vdW-DF3-opt2 predicts that Ge1 Hf2 Nb1 [P4/mmm] has a density of states within about 0.2 eV of the Fermi level of 0.755 states/eV per atom and a mean Fermi velocity of 3.472 10⁵ m/s.
MGGAC gives an Au1 Ni2 Zn1(100) slab [I-4m2] (slab thickness = 3.7 Å) a density of states within about 0.2 eV of the Fermi level of 0.922 states/eV per atom.
MS1 predicts that the (001) surface of Ba5As2 [C2/c] (12.9 Å film) has a density of states within about 0.2 eV of the Fermi level of 0.737 states/eV per atom.
DFT (LDA) gives an Ag1 S6 Ti3(11-20) slab [R-3] (slab thickness = 5.8 Å) a density of states within about 0.2 eV of the Fermi level of 0.886 states/eV per atom.
DFT-r2SCAN gives the (10-10) surface of LaAg2Zn [R-3m] (7.9 Å film) a density of states within about 0.2 eV of the Fermi level of 0.729 states/eV per atom.
DFT-PBEsol predicts that a Ge6 Nb2 Ta1(001) slab [C222] (slab thickness = 20.2 Å) has a density of states within about 0.2 eV of the Fermi level of 0.568 states/eV per atom.
DFT-HSE06 gives Bi3 In1 Te4 [I4/mmm] a density of states within about 0.2 eV of the Fermi level of 0.465 states/eV per atom.
DFT-PBEsol predicts that a Rh2 Sn2 Sr1(101) slab [I4/mmm] (slab thickness = 8.2 Å) has a density of states within about 0.2 eV of the Fermi level of 0.495 states/eV per atom.
TASK predicts that Sc1 Te3 [Cmcm] has a density of states within about 0.2 eV of the Fermi level of 0.179 states/eV per atom.
DFT (LDA) predicts that the (110) surface of Fe2Pd3Au [P4/mmm] (7.7 Å film) has a density of states within about 0.2 eV of the Fermi level of 0.872 states/eV per atom and a largest spin moment on one atom of 3.248 μB.
r²SCAN+SOC predicts that CuTiGe [I4/mmm] has a density of states within about 0.2 eV of the Fermi level of 0.335 states/eV per atom.
DFT-r2SCAN predicts that an Ag5 Sc1 Y4(110) slab [P4/mmm] (slab thickness = 5.0 Å) has a density of states within about 0.2 eV of the Fermi level of 1.051 states/eV per atom.
r²SCAN+SOC gives the (11-20) surface of Ta3W2Mo [P3m1] (4.6 Å film) a density of states within about 0.2 eV of the Fermi level of 1.254 states/eV per atom.
r²SCAN+D3(BJ) predicts that a Pd2 Y3(100) slab [P4/mbm] (slab thickness = 3.8 Å) has a density of states within about 0.2 eV of the Fermi level of 1.049 states/eV per atom.
DFT-r2SCAN gives a Bi1 Pt1 Sb1(001) slab [P2_13] (slab thickness = 9.9 Å) a density of states within about 0.2 eV of the Fermi level of 0.367 states/eV per atom.
rMS-RPBEl predicts that a Nb1 Pd1 Si1(010) slab [Pnma] (slab thickness = 3.7 Å) has a density of states within about 0.2 eV of the Fermi level of 0.752 states/eV per atom.